Calculated properties

orthorhombic GaAlB<sub>2</sub>N<sub>4</sub> (Amm2, no. 38), -2.25% (001) biaxial strain, out-of-plane dimension fixed by optB86b-vdW → E<sub>strain</sub> 16.60 meV/atom, average in-plane stress (tensile positive) -14.41 GPa
Zn2OS (I-42d), -1.2% biaxial strain in the (100) plane by MACE-MPA-0 (machine-learned potential) → E<sub>strain</sub> 1.294 meV/atom, average in-plane stress (tensile positive) -1.110 GPa
trigonal CsAgHfF<sub>6</sub> (P312, no. 149), under +4.5% shear between [1-100] and [11-20] by vdW-DF-cx → E<sub>strain</sub> 0.441 meV/atom, shear stress τ 0.161 GPa
orthorhombic Fe<sub>6</sub>Al<sub>3</sub>VSi<sub>2</sub> (Cmmm, no. 65), [001] axis strained uniaxially by +0.8% by PET-OMat-S (machine-learned potential) → E<sub>strain</sub> 0.618 meV/atom, stress along the uniaxial loading direction (positive for tension) 2.225 GPa
cubic Sn<sub>6</sub>SiO<sub>8</sub> (F-43m, no. 216), under +1.12% shear between [110] and [001] by SevenNet-0+D3(BJ) (machine-learned potential) → E<sub>strain</sub> -0.882 meV/atom, shear stress τ 0.276 GPa
monoclinic NiAuBi<sub>3</sub> (P2<sub>1</sub>/m, no. 11), under +6.75% shear between [010] and [001] by MACE-MPA-0 (machine-learned potential) → E<sub>strain</sub> 5.088 meV/atom, shear stress τ 0.909 GPa
orthorhombic Ba<sub>2</sub>MgInZn<sub>2</sub>Ga<sub>4</sub> (C222, no. 21), under biaxial strain of -1.5% in the (001) plane by DFT-PBEsol → E<sub>strain</sub> 3.385 meV/atom, average in-plane stress (tensile positive) -1.604 GPa
tetragonal MgCd<sub>2</sub>S<sub>2</sub>Se (I-4m2, no. 119), under biaxial strain of +1.6% in the (001) plane by PET-MAD-S 1.6 (machine-learned potential) → E<sub>strain</sub> 1.779 meV/atom, average in-plane stress (tensile positive) 0.695 GPa
Zr2N2O (I4/mmm), -0.8% biaxial strain in the (001) plane by DFT-PBEsol → E<sub>strain</sub> 1.476 meV/atom, average in-plane stress (tensile positive) -1.646 GPa
cubic Au (Fm-3m, no. 225), [001] axis strained uniaxially by -1.5% by DFT-r2SCAN (remark: doubtful: the k-mesh, or the interpolation on it, may be too coarse) → E<sub>strain</sub> -0.629 meV/atom, stress along the uniaxial loading direction (positive for tension) 0.179 GPa
rock-salt InN (Fm-3m), -2.4% biaxial strain in the (110) plane, other dimensions held by DFT-PBEsol → E<sub>strain</sub> 20.75 meV/atom, average in-plane stress (tensile positive) -11.71 GPa
monoclinic GaAl<sub>3</sub>As<sub>2</sub>PSb (Pm, no. 6), under biaxial strain of +0.5% in the (001) plane by DFT-PBEsol → E<sub>strain</sub> 0.541 meV/atom, average in-plane stress (tensile positive) 0.728 GPa